Computed values

trigonal Y2Ge (space group P31m), neutral vacant Ge site (site 2 of 2), 27-atom supercell, Y-rich conditions
functional: r2SCAN+SOC
remark: doubtful: it includes the strain energy of another functional's geometry
E_form: 1.0 eV

Zn3Al3Ga2 (space group R-3m)
functional: r2SCAN+D3(BJ)
remark: doubtful: it includes the strain energy of another functional's geometry
enthalpy of formation: 0.1 eV atom⁻¹

cubic AgBC4N4 (space group P-43m), Zn substituting for Ag, with 14.3% zinc
functional: r2SCAN+rVV10
total spin moment m_s of the cell: 1 μB
maximum atom-resolved spin moment: 0.040 μB

orthorhombic PdTe2 (space group Pnma), neutral C in an interstitial position, simulation box of 24 atoms
functional: DFT-PBEsol
average DOS within approximately ±0.4 eV of the Fermi level: 0.440 states/eV per atom